First-principles data

We ran r2SCAN on r2SCAN+rVV10 geometries on a surface Cu atom (bonded to H and 9 Cu, and to Si of the adsorbate; level with the adsorbate-free surface's top heavy atom; one of 2 alike) beside intact adsorbed Si2H6 on bare Cu(111) (coverage 1.14 per nm²) (remark: partly dissociated, with a bond stretched by over 18%; at best metastable, as a reacted form is lower) and found that its Bader charge on Cu in the ground state is 0.01 e, its Bader charge of Cu with the core hole (hole charge included) is 0.53 e and its full span of initial-state Cu 2p3/2 XPS shifts within the set of like atoms (highest − lowest) is 0.06 eV.
We ran r2SCAN+rVV10 on the etch step *Al + *F → AlF(g) (the Al is an adatom, and takes F from the terrace) on NiAl(110) with 1.1 F per nm² on its terrace (periodic surface cell, 0.92 nm² in area) (remark: not checked against measurements) and found that its ΔE_des of the gaseous product is 2.71 eV.